Simulation summary

* monoclinic TaW3S5Se3 in Pm, V_W[0] (next to 2 S and 4 Se), 24-atom supercell, referenced to the pure elements: r²SCAN+D3(BJ)-ATM (remark: doubtful: it includes the strain energy of another functional's geometry) formation enthalpy 4.08 eV
* Sr2Cu4AlGe3 in C222, Ni substituting for Cu (site 3 of 3), 1 in 12: GGA-PBEsol near-Fermi-level density of states (DOS, window half-width ≈ 0.4 eV) 0.424 states/eV per atom
* triclinic In4AlP2Sb3 in P1, H_i[0], 30-atom supercell, referenced to the pure elements: GGA-PBEsol formation enthalpy 0.82 eV
* rhombohedral ScZn3InO6 in R3m, Au_Zn (site 3 of 3), 1 out of 9: r²SCAN+D3(BJ) net spin magnetisation per cell 1 Bohr magnetons, highest spin moment of any atom 0.434 Bohr magnetons
* trigonal Sn3Ge12Si in P3m1, C_Sn (site 2 of 3), 1 out of 9: GGA-PBEsol computed HOMO-LUMO gap 0.000 eV
* MgCu2SiSe4 in Pmn21, In substituting for Si, 1 in 4: rMS-RPBEl (remark: doubtful: it includes the strain energy of another functional's geometry) substitution energy E_sub 0.20 eV
* HfZrN2 in Pmmn, W substituting for Hf, 1 in 8: r²SCAN lattice constant a 3.145 Å, lattice parameter b 5.469 Å, c 5.448 Å, mean dopant–neighbour distance over the 6 closest atoms 2.206 Å, ΔV_atom/V_atom -1.058 %
* orthorhombic FePd3Cu in Cmcm: vdW-DF-C09 (remark: doubtful: it includes the strain energy of another functional's geometry) ΔE_f -0.08 eV per atom
* Sc4BBr3Cl2 in P-1, I substituting for Br (site 1 of 2), 1 in 9: GGA-PBEsol near-Fermi-level density of states (DOS, window half-width ≈ 0.4 eV) 0.393 states/eV per atom
* monoclinic Sn4SiGe5 in Cm, Si_Sn[0] (site 2 of 4), 30-atom supercell, referenced to the pure elements: revTPSS (remark: doubtful: it includes the strain energy of another functional's geometry) formation enthalpy 0.12 eV
* Ba2Pt6SnGe in C2/m: HISS near-Fermi-level density of states (DOS, window half-width ≈ 0.4 eV) 0.269 states/eV per atom
* monoclinic Ba5Ga2Bi5 in C2/m, (1 1 0) face, 13.4 Å thick layer: HSE near-Fermi-level density of states (DOS, window half-width ≈ 0.2 eV) 0.292 states/eV per atom
* rhombohedral NbAu4 in R-3m: PBEsol+DMFT largest long-lived d-shell local moment in the paramagnetic state 0.134 Bohr magnetons, maximum equal-time d-shell moment 1.760 Bohr magnetons, quasiparticle mass renormalization 1.074
* CsCl-type PdCu: BEEF-vdW near-Fermi-level density of states (DOS, window half-width ≈ 0.4 eV) 1.085 states/eV per atom
* SrCuCrAs2 in I-4m2, (100) surface, 8.0 Å film: GGA-PBEsol work function Φ 3.98 eV
* trigonal Pd2NiTe6 in P-31m: HSEsol computed bandgap 0.00 eV
* stannite Cu2HgSnSe4 in I-42m, Rh substituting for Cu, 1 in 8: r²SCAN substitution energy E_sub 1.34 eV
* monoclinic MgZn3W4O16 in C2: GAM (remark: doubtful: it includes the strain energy of another functional's geometry) mixing energy relative to ZnWO4 and MgWO4 in the P2/c structure -0.089 meV/atom
* Mg2InN, (11-20)-oriented film, thickness ≈ 8 Å, indices referred to the ordered cell, Tl substituted for the outermost In: GGA-PBEsol work function Φ 3.72 eV
* orthorhombic BeZn7Te8 in Amm2: MACE-MPA-0 (machine-learned potential) bulk modulus B_0 48 GPa
* ilmenite NiTiO3 in R-3: r²SCAN0 (remark: not the ground state) computed widest DOS gap near the Fermi level E_F 5.543 eV, computed HOMO-LUMO gap 5.543 eV, highest spin moment of any atom 1.776 Bohr magnetons; vs expt.: ordered moment = 2.2 μB (trigonal, for Ni, 4.2 K)
* KNa2Au3As2 in R-3m, Pb substituting for Na, 1 in 8: r²SCAN+SOC substitution energy E_sub 1.78 eV
* wurtzite-kesterite Ag2ZnSiS4, As_S (site 2 of 4), 1 out of 16: OFR2 net spin magnetisation per cell 0.996 Bohr magnetons, highest spin moment of any atom 0.241 Bohr magnetons
* cubic Sr3LaFe4O12 in Im-3m: r²SCAN near-Fermi-level density of states (DOS, window half-width ≈ 0.4 eV) 0.211 states/eV per atom, highest spin moment of any atom 3.416 Bohr magnetons
* Nb4FeP in P4/mcc, neutral P-on-Fe antisite, 24-atom cell: v2-sregTM near-Fermi-level density of states (DOS, window half-width ≈ 0.4 eV) 0.861 states/eV per atom
* hexagonal Mg6ZnInGa in P-62c: HSE near-Fermi-level density of states (DOS, window half-width ≈ 0.4 eV) 0.340 states/eV per atom, mixing energy relative to Mg6ZnGa2 and Mg6ZnIn2 in the P-62m structure 4.000 meV/atom
* orthorhombic CdHg6SeTe6 in Imm2, Ga_Hg (site 1 of 3), 1 out of 12: r²SCAN (remark: doubtful) substitution energy E_sub 0.08 eV
* monoclinic Pb3Hg3SeTeS4 in Cm: r²SCAN average nearest-neighbor distance around Te (CN = 3) 2.946 Å, average nearest-neighbor distance around S (CN = 3) 2.660 Å
* trigonal In7GaTe3Se5 in P3m1, V_Se[0] (site 3 of 5), 48-atom supercell, referenced to the pure elements: SevenNet-0 (machine-learned potential) (remark: doubtful: it includes the strain energy of another functional's geometry) formation enthalpy 1.80 eV
* tetragonal YPd2Si2 in I4/mmm: GGA-PBEsol ΔE_f -1.02 eV per atom
* Ag4Cd2Ge2SeSTe6 in Pm: DFT-LDA (remark: doubtful: it includes the strain energy of another functional's geometry) ΔE_f -0.10 eV per atom
* CoNi4 in I4/m: MACE-MPA-0 (machine-learned potential) single-crystal elastic constant C44 143.1 GPa, VRH Poisson's ratio 0.292, v_L (polycrystal) 6.365 km/s, transverse sound velocity v_t of the polycrystalline aggregate 3.451 km/s, Θ_D (elastic) 516.1 K